Computed values

- Ta2Rh2In (I4/mmm, #139), (101) surface plane, 9.3 Å thick film: r²SCAN work function 4.14 eV
- ScNi2Sb (P63/mmc), (10-10) surface, 3.6 Å film: LDA work function 3.58 eV
- TiNb3Ga2, film with its surfaces parallel to the (010) planes, roughly 13 angstroms thick, using the ordered phase's crystallographic axes, outermost gallium atoms replaced by aluminum: PBEsol work function 4.47 eV
- Fe3Pt2Ni5 (P4/mmm, #123), (110) surface plane, 7.3 Å thick film: HSE06 (remark: doubtful: the run may have ended in a false, metastable or unconverged electronic or spin state) work function 4.54 eV
- Ba2CuO4 (I4/mmm, #139), (001) surface plane, 19.1 Å thick film: HSE06 (remark: doubtful) work function 3.55 eV
- HfTa3C2As2 (P3m1, #156), (11-20) surface plane, 8.3 Å thick film: r²SCAN work function 4.15 eV
- Hf2TiNbN4 (R3m), (11-20) surface, 7.8 Å film: HISS work function 3.28 eV
- Hf3Zr2S6Te4 (Cm, #8), isolated sheet, number of layers: 2: rev-vdW-DF2 (remark: doubtful) work function 5.18 eV
- PuIn (P4/mmm, #123), (110) surface plane, 6.6 Å thick film: HSE06 work function 3.50 eV
- BaGa2Si2 (Cmcm), (100) surface, 8.5 Å film: r2SCAN+SOC work function 3.31 eV
- Hf2TaC2N (P3m1, #156), (11-20) surface plane, 9.6 Å thick film: HSE12s work function 3.27 eV
- Sc3Pd2In3 (P-62m), (10-10) surface, 19.2 Å film: optB88-vdW work function 3.82 eV
- Ba2Ag (I4/mmm, #139), (101) surface plane, 11.7 Å thick film: PBEsol work function 2.35 eV
- Ca2N (calcium subnitride), film with its surfaces parallel to the (11-20) planes, thickness ≈ 7 Å, Mg substituted for the outermost Ca: PBEsol work function 3.10 eV
- SrAgBi (R-3m, #166), (11-20) surface plane, 7.5 Å thick film: HSE06 work function 3.73 eV
- Ti3Ir (Fm-3m, #225), (110) surface plane, 11.0 Å thick film: r2SCAN+SOC work function 4.31 eV